First-principles data

amorphous SiO₂ slab bearing 4.1 OH per square nanometer of surface, band of the O-H stretch of hydrogen-bonded OH bonded to Si (one mode per cell) at the reacting site after the step O-H* + O-HfCl3* → (O)2HfCl2* + HCl (earlier: HfCl4 binds at O-H and loses Cl as HCl), 1.5 nm² supercell | GGA-PBEsol (remark: not checked against measurements; one small patch, and a learned potential made the glass; the product may have lower forms; rough, from few k-points) | I_IR per cell (in-plane, x + y) 1900 km/mol
Si(100)-(2×1) with the dangling bond of each dimer atom saturated by H, band of the antisymmetric C-H stretch of CH3 bonded to Si (6 modes per cell) at the reacting site after the step Si-H* + SiMe3Cl → Si-SiMe3* + HCl, 1.2 nm² supercell | r2SCAN+rVV10 (remark: not checked against measurements; this method's intensities are noisy on Si and Ge, and weak ones by twofold or more; the product may have lower forms) | surface-normal component of the infrared intensity per cell 13 km/mol
α-Al₂O₃(0001) (hydroxylated, bridging OH: 15.3 nm⁻²), band of the rock of CH3 bonded to N (mixed with the bend of OH bonded to two Al; the 2nd highest in wavenumber of 3 such; 2 modes per cell) at the reacting site after the step O-H* + SiMe2(NMe2)2 → O-SiMe2(NMe2)* + HNMe2, 1.4 nm² supercell | rev-vdW-DF2 (remark: not checked against measurements; the product may have lower forms) | surface-normal component of the infrared intensity per cell 2.9 km/mol
bare cobalt (0001) substrate, band of the Co-S stretch of S bonded to C and three Co (mixed with the motion of the slab's own bonds; one mode per cell) at the reacting site after the step EtSH → SEt* + H* (EtSH dissociates at a bond to H), 0.8 nm² supercell | r2SCAN+rVV10 (remark: not checked against measurements; the product may have lower forms) | surface-normal component of the infrared intensity per cell 0.0 km/mol